When tetragonal Sc5As4S (#139) is calculated with PET-OMat-S (machine-learned potential), the elastic stiffness coefficient c44 is 39.63 GPa, the VRH Poisson's ratio is 0.245, the longitudinal acoustic velocity (polycrystalline average) is 5.857 km s⁻¹, the transverse elastic wave velocity in the polycrystal is 3.405 km s⁻¹ and the ΘD (elastic) is 413.5 K.
We ran MACE-MPA-0 (machine-learned potential) on rhombohedral AlCr3FeZnSe8 (#160) (remark: not the ground state) and found that its elastic stiffness coefficient c44 is 24.91 GPa, its VRH Poisson's ratio is 0.318, its longitudinal acoustic velocity (polycrystalline average) is 4.441 km s⁻¹, its transverse elastic wave velocity in the polycrystal is 2.295 km s⁻¹ and its ΘD (elastic) is 276.4 K.
When tetragonal Al2In4Sb3As3 (#115) is calculated with PET-MAD-S 1.6 (machine-learned potential), the elastic stiffness coefficient c44 is 34.58 GPa, the VRH Poisson's ratio is 0.288, the Vickers hardness (empirical model) is 3.886 GPa, the longitudinal acoustic velocity (polycrystalline average) is 4.096 km s⁻¹, the transverse elastic wave velocity in the polycrystal is 2.236 km s⁻¹ and the ΘD (elastic) is 239.8 K.
We ran HSE06+D3 on rhombohedral carbon ditelluride (#166) and found that its elastic stiffness coefficient c44 is 0.51 GPa.
When tetragonal MgNi12Si3 (#123) is calculated with SevenNet-0 (machine-learned potential), the elastic stiffness coefficient c44 is 75.10 GPa, the VRH Poisson's ratio is 0.349, the longitudinal acoustic velocity (polycrystalline average) is 5.804 km s⁻¹, the transverse elastic wave velocity in the polycrystal is 2.796 km s⁻¹ and the ΘD (elastic) is 420.2 K.
When tetragonal CuUP2 (#129) is calculated with SevenNet-0 (machine-learned potential), the elastic stiffness coefficient c44 is 42.86 GPa, the VRH Poisson's ratio is 0.328, the longitudinal acoustic velocity (polycrystalline average) is 4.106 km s⁻¹, the transverse elastic wave velocity in the polycrystal is 2.077 km s⁻¹ and the ΘD (elastic) is 272.0 K.
When InGa3Al2N6 (R3) is calculated with PET-OMat-S (machine-learned potential), the elastic stiffness coefficient c44 is 89.89 GPa, the VRH Poisson's ratio is 0.243, the Vickers hardness (empirical model) is 15.41 GPa, the longitudinal acoustic velocity (polycrystalline average) is 7.513 km s⁻¹, the transverse elastic wave velocity in the polycrystal is 4.375 km s⁻¹ and the ΘD (elastic) is 631.4 K.
We ran PET-OMat-S (machine-learned potential) on Ir3Al3Si (R-3m) and found that its elastic stiffness coefficient c44 is 51.63 GPa, its VRH Poisson's ratio is 0.354, its longitudinal acoustic velocity (polycrystalline average) is 4.965 km s⁻¹, its transverse elastic wave velocity in the polycrystal is 2.358 km s⁻¹ and its ΘD (elastic) is 320.1 K.
When Co2Ag2Cu3 (I4mm) is calculated with EAM (force field), the elastic stiffness coefficient c44 is 63.51 GPa, the VRH Poisson's ratio is 0.360, the longitudinal acoustic velocity (polycrystalline average) is 4.432 km s⁻¹, the transverse elastic wave velocity in the polycrystal is 2.074 km s⁻¹ and the ΘD (elastic) is 292.3 K.
We ran DFT-r2SCAN on PtNiAl2 (Fm-3m) and found that its elastic stiffness coefficient c44 is 107.3 GPa and its VRH Poisson's ratio is 0.375.
We ran DFT-r2SCAN on CaLi (Pm-3m) and found that its elastic stiffness coefficient c44 is 11.23 GPa, its VRH Poisson's ratio is 0.266, its longitudinal acoustic velocity (polycrystalline average) is 4.860 km s⁻¹, its transverse elastic wave velocity in the polycrystal is 2.747 km s⁻¹ and its ΘD (elastic) is 286.0 K.
We ran SevenNet-0 (machine-learned potential) on trigonal Al6Cu2CoRu (#156) and found that its elastic stiffness coefficient c44 is 33.52 GPa, its VRH Poisson's ratio is 0.366, its longitudinal acoustic velocity (polycrystalline average) is 5.765 km s⁻¹, its transverse elastic wave velocity in the polycrystal is 2.650 km s⁻¹ and its ΘD (elastic) is 362.7 K.
When tetragonal Ta6W (#139) is calculated with PET-OMat-S (machine-learned potential), the elastic stiffness coefficient c44 is 41.18 GPa, the VRH Poisson's ratio is 0.403, the longitudinal acoustic velocity (polycrystalline average) is 3.851 km s⁻¹, the transverse elastic wave velocity in the polycrystal is 1.551 km s⁻¹ and the ΘD (elastic) is 199.8 K.
When tetragonal ZnMn3La2Ge4 (#115) is calculated with SevenNet-l3i5 (machine-learned potential), the elastic stiffness coefficient c44 is 37.26 GPa, the VRH Poisson's ratio is 0.298, the longitudinal acoustic velocity (polycrystalline average) is 4.034 km s⁻¹, the transverse elastic wave velocity in the polycrystal is 2.162 km s⁻¹ and the ΘD (elastic) is 269.7 K.
We ran DFT-PBEsol on tetragonal PbAg8 (#139) and found that its elastic stiffness coefficient c44 is 39.76 GPa, its VRH Poisson's ratio is 0.382, its longitudinal acoustic velocity (polycrystalline average) is 3.523 km s⁻¹, its transverse elastic wave velocity in the polycrystal is 1.540 km s⁻¹ and its ΘD (elastic) is 198.4 K.
We ran PET-OMat-S+D3(BJ) (machine-learned potential) on tetragonal AlHg2LiSe4 (#82) and found that its elastic stiffness coefficient c44 is 18.98 GPa, its VRH Poisson's ratio is 0.346, its longitudinal acoustic velocity (polycrystalline average) is 3.228 km s⁻¹, its transverse elastic wave velocity in the polycrystal is 1.566 km s⁻¹ and its ΘD (elastic) is 177.8 K.
We ran SevenNet-l3i5 (machine-learned potential) on hexagonal Ga2PdPtSc2 (#187) and found that its elastic stiffness coefficient c44 is 12.52 GPa, its VRH Poisson's ratio is 0.412, its longitudinal acoustic velocity (polycrystalline average) is 4.167 km s⁻¹, its transverse elastic wave velocity in the polycrystal is 1.609 km s⁻¹ and its ΘD (elastic) is 209.4 K.
We ran DFT-PBEsol on HfNb2Cu (P4/mmm) (on the lattice of HfZr2Cu) and found that its elastic stiffness coefficient c44 is 57.23 GPa.
We ran PET-OMat-S (machine-learned potential) on Sr2CuO2ClI (I4mm) and found that its elastic stiffness coefficient c44 is 10.93 GPa, its VRH Poisson's ratio is 0.255, its longitudinal acoustic velocity (polycrystalline average) is 3.597 km s⁻¹, its transverse elastic wave velocity in the polycrystal is 2.062 km s⁻¹ and its ΘD (elastic) is 245.5 K.
When trigonal TaSi4C5 (#156) is calculated with GFN1-xTB (tight binding) (remark: doubtful: the cell is unstable against strain in DFT), the elastic stiffness coefficient c44 is 70.86 GPa, the VRH Poisson's ratio is 0.275, the longitudinal acoustic velocity (polycrystalline average) is 7.955 km s⁻¹, the transverse elastic wave velocity in the polycrystal is 4.433 km s⁻¹ and the ΘD (elastic) is 645.6 K.
When cubic IrMoTaSc (#216) is calculated with DFT-HSE06, the elastic stiffness coefficient c44 is 77.12 GPa, the VRH Poisson's ratio is 0.311, the longitudinal acoustic velocity (polycrystalline average) is 5.109 km s⁻¹, the transverse elastic wave velocity in the polycrystal is 2.676 km s⁻¹ and the ΘD (elastic) is 351.0 K.
We ran EAM (force field) on tetragonal Co4WTa5 (#123) and found that its elastic stiffness coefficient c44 is 86.46 GPa, its VRH Poisson's ratio is 0.380, its longitudinal acoustic velocity (polycrystalline average) is 3.961 km s⁻¹, its transverse elastic wave velocity in the polycrystal is 1.745 km s⁻¹ and its ΘD (elastic) is 239.1 K.
When cubic Ga2Rh (#225) is calculated with DFT (LDA), the elastic stiffness coefficient c44 is 27.86 GPa, the VRH Poisson's ratio is 0.421, the longitudinal acoustic velocity (polycrystalline average) is 4.522 km s⁻¹, the transverse elastic wave velocity in the polycrystal is 1.666 km s⁻¹ and the ΘD (elastic) is 222.1 K.
When AgHg2GaTe4 (I-4) is calculated with DFT-r2SCAN, the elastic stiffness coefficient c44 is 21.51 GPa, the VRH Poisson's ratio is 0.340, the longitudinal acoustic velocity (polycrystalline average) is 3.049 km s⁻¹, the transverse elastic wave velocity in the polycrystal is 1.501 km s⁻¹ and the ΘD (elastic) is 156.5 K.
When rhombohedral ordered Mg0.2Zn0.8S0.2Se0.8 (#160) is calculated with MACE-MPA-0 (machine-learned potential), the elastic stiffness coefficient c44 is 20.30 GPa, the VRH Poisson's ratio is 0.308, the longitudinal acoustic velocity (polycrystalline average) is 4.464 km s⁻¹, the transverse elastic wave velocity in the polycrystal is 2.353 km s⁻¹ and the ΘD (elastic) is 272.7 K.
We ran MACE-MPA-0 (machine-learned potential) on D019 GaMn3 (#194) and found that its elastic stiffness coefficient c44 is 49.61 GPa, its VRH Poisson's ratio is 0.209, its longitudinal acoustic velocity (polycrystalline average) is 4.575 km s⁻¹, its transverse elastic wave velocity in the polycrystal is 2.774 km s⁻¹ and its ΘD (elastic) is 393.6 K.
When rhombohedral Ag3Au2 (#166) is calculated with SevenNet-l3i5 (machine-learned potential), the elastic stiffness coefficient c44 is 17.38 GPa, the VRH Poisson's ratio is 0.420, the longitudinal acoustic velocity (polycrystalline average) is 3.248 km s⁻¹, the transverse elastic wave velocity in the polycrystal is 1.204 km s⁻¹ and the ΘD (elastic) is 155.2 K.
When tetragonal Ir5NiCr2 (#139) is calculated with PET-OMat-S (machine-learned potential), the elastic stiffness coefficient c44 is 210.8 GPa, the VRH Poisson's ratio is 0.251, the longitudinal acoustic velocity (polycrystalline average) is 5.438 km s⁻¹, the transverse elastic wave velocity in the polycrystal is 3.137 km s⁻¹ and the ΘD (elastic) is 434.6 K.
We ran PET-MAD-S 1.6 (machine-learned potential) on trigonal ordered Zr1.5Ti0.5CGe (#156) and found that its elastic stiffness coefficient c44 is 127.2 GPa, its VRH Poisson's ratio is 0.230, its longitudinal acoustic velocity (polycrystalline average) is 6.578 km s⁻¹, its transverse elastic wave velocity in the polycrystal is 3.895 km s⁻¹ and its ΘD (elastic) is 512.5 K.
When tetragonal ZnBe4Se5 (#119) is calculated with GFN1-xTB (tight binding), the elastic stiffness coefficient c44 is 61.32 GPa, the VRH Poisson's ratio is 0.225, the longitudinal acoustic velocity (polycrystalline average) is 5.715 km s⁻¹, the transverse elastic wave velocity in the polycrystal is 3.405 km s⁻¹ and the ΘD (elastic) is 425.2 K.
We ran DFT-r2SCAN on tetragonal Pb2AgCa (#129) and found that its elastic stiffness coefficient c44 is 9.06 GPa, its VRH Poisson's ratio is 0.361, its longitudinal acoustic velocity (polycrystalline average) is 2.673 km s⁻¹, its transverse elastic wave velocity in the polycrystal is 1.246 km s⁻¹ and its ΘD (elastic) is 139.8 K.
When tetragonal Zn4Fe5Si (#123) is calculated with PET-OMat-S (machine-learned potential), the elastic stiffness coefficient c44 is 95.85 GPa, the VRH Poisson's ratio is 0.323, the longitudinal acoustic velocity (polycrystalline average) is 5.220 km s⁻¹, the transverse elastic wave velocity in the polycrystal is 2.667 km s⁻¹ and the ΘD (elastic) is 385.6 K.